Calculations on a neutral N monovacancy (V(N)) in GaZr3N (space group Cmcm) with r2SCAN yield a total magnetic moment difference (cell with one vacancy minus perfect cell) of 0.00 μ_B.